Simulation summary

Al2PAs [R3m] was studied in DFT (LDA) (remark: doubtful: it includes the strain energy of another functional's geometry), where its ΔHf equals -0.53 eV atom⁻¹. Within DFT-PBE, La2YNbO7 [Ama2] (remark: doubtful: it includes the strain energy of another functional's geometry) is found to have a ΔHf of -3.32 eV atom⁻¹. In2Ga2PSb2As [P1] was studied in revPBE (remark: doubtful: it includes the strain energy of another functional's geometry), where its ΔHf equals -0.20 eV atom⁻¹. Within DFT (LDA), TiSnGe4Si2O16 [Pmm2] (remark: doubtful: it includes the strain energy of another functional's geometry) is found to have a ΔHf of -2.46 eV atom⁻¹. A 2D form of MoReS4 [Pmma] (1-layer) was studied in vdW-DF2, where its ΔHf equals -0.66 eV atom⁻¹. Within DFT-PBE, LaY2ScO6 [R3] is found to have a ΔHf of -3.49 eV atom⁻¹. As measured, HCdOCl (P63mc) has a formation enthalpy of -119 kcal/mol (298 K). HCdOCl [P63mc] was studied in r2SCAN+rVV10 (remark: doubtful: it includes the strain energy of another functional's geometry), where its ΔHf equals -1.33 eV atom⁻¹. HfZrSn2O8 [P-1] was studied in DFT-PBE, where its ΔHf equals -2.43 eV atom⁻¹. GaAl4As2P3 [P1] was studied in PBE+D3(BJ) (remark: doubtful: it includes the strain energy of another functional's geometry), where its ΔHf equals -0.51 eV atom⁻¹. In experiments on ZrN (Fm-3m), the formation enthalpy is -365.3 kJ/mol, or -1.893 eV/atom (fcc metal lattice, 298 K). Within PET-OMat-S (machine-learned potential), rock-salt zirconium(III) nitride is found to have a ΔHf of -1.82 eV atom⁻¹. B6N3As2P [P31m] was studied in DFT-PBE, where its ΔHf equals 0.02 eV atom⁻¹. Within DFT-PBEsol, SnSi5Ge5C [Pm] is found to have a ΔHf of 0.22 eV atom⁻¹.